Computed values

Within HISS, substitutional Cu on the Si site in 3C-silicon carbide [F4̄3m, #216] (net spin 2 μB at charge -1 and 1 μB at charge -2) (remark: the spin is unsure; this method missed its lab check) is found to have a transition level ε(−2/−1) measured from the VBM of 2.18 eV and a transition level ε(−2/−1) measured down from the CBM of 0.58 eV.
Within HISS, substitutional Cr on the Al site in rhombohedral perovskite lanthanum aluminate (net spin 2 μB at charge +1 and 3 μB at charge 0) (remark: this method missed its lab check) is found to have a transition level ε(0/+1) measured from the VBM of 1.58 eV and a transition level ε(0/+1) measured down from the CBM of 4.58 eV.
Substitutional Ni on the Si site in ordered Ge₀.₂₅Si₀.₇₅ [P4̄m2, #115] (an ordered alloy, on the 1c site with 4 Si neighbours at a mean 2.36 Å) was studied in HSE06 (remark: a charge may not be stable; less sure for a partly filled d or f shell; this method missed its lab check), where its transition level ε(0/+1) measured from the VBM equals 0.02 eV and its transition level ε(0/+1) measured down from the CBM equals 0.89 eV.
The Al–O complex (Al_Si–O_N) in β-silicon nitride (on the N site with 3 Si neighbours at a mean 1.73 Å, net spin 0 μB at charge 0 and 1 μB at charge -1) was studied in DD-r²SCAN (remark: one charge is never the lowest (negative U)), where its transition level ε(−1/0) measured from the VBM equals 5.81 eV and its transition level ε(−1/0) measured down from the CBM equals 1.14 eV.